Within DFT-PBEsol, BaHfZn2 [P4/mmm] (ε_[110] = -2%, uniaxial) is found to have a mean transverse normal strain of 0.364 %.

Within PET-MAD-S 1.6+D3(BJ) (machine-learned potential), lanthanum stannate pyrochlore ((001) plane strained biaxially by -1.5%) is found to have an average volume per atom of 13.7 Å³/atom.

Ba3WS6 [Fm-3m] (at 3 gigapascals) was studied in DFT-r2SCAN, where its a-axis length equals 10.34 Å, its density ρ equals 4.741 g/cm³, its mean nearest-neighbour distance equals 2.655 Å, its minimum distance from Ba to its nearest neighbors equals 2.826 Å, its maximum distance from Ba to its first-shell neighbors equals 3.662 Å and its volume strain εV equals -4.947 %.

Within HSE06@PBE, ordered Cd0.5Hg0.5S [P3m1] (+2.4% (10-10) biaxial strain, out-of-plane dimension fixed) is found to have a computed Eg^dir of 0.984 eV.